DFT results

| compound | symmetry | functional | remark | energy of formation [eV/atom] |
|---|---|---|---|---|
| Ca$_{3}$Cd$_{2}$Sb$_{4}$ | C2/m | r2SCAN+SOC | doubtful: it includes the strain energy of another functional's geometry | -0.8 |
| In3Al3Sb5As | P3m1 | HSE06 | doubtful: it includes the strain energy of another functional's geometry | -0.3 |
| In2AlP2N | P3m1 | r²SCAN | - | -0.2 |
| CdIn$_{4}$La | P4/mmm | AM05+SOC | doubtful: it includes the strain energy of another functional's geometry | -0.2 |